Calculated properties

At the transition-state theory on optB88-vdW//r²SCAN+rVV10 (no better than guessing on published processes) level, the initial uptake of bis(acetylacetonato)dicarbonylruthenium with no inhibitor on a-WO3 vs. a-SiO2 substrate pair (the former modeling W native oxide with 4.1 OH/nm², the latter with 4.1 OH/nm²) (precursor pressure of 10 Pa) (remark: r2SCAN+rVV10 missed its lab check on sticking probabilities; first steps on ideal surfaces, not a film's selectivity; one patch of a glass that a learned potential made; the slab has a lower form; this approach missed its lab check on selectivity; uptake on SiO2 is rough; uptake on oxidised W may be too high) shows a lg of the uptake rate on surface-oxidised W relative to that on SiO2, at 250 °C of 6.8 and a lg of the uptake rate on surface-oxidised W relative to that on SiO2, at 350 °C of 5.1.